Calculated properties

## In7AlAs8 (F-43m)
a search for surface states (r²SCAN+rVV10) results
calculated reach of empty surface states into the gap: 0.00 eV
calculated reach of filled surface states into the gap: 0.00 eV
calculated part of the gap that surface states fill: 0.00 eV

## Ca2Cu2HfS5 (C2/m)
a search for surface states (r²SCAN) results
calculated reach of empty surface states into the gap: 0.00 eV
calculated reach of filled surface states into the gap: 0.00 eV
calculated part of the gap that surface states fill: 0.00 eV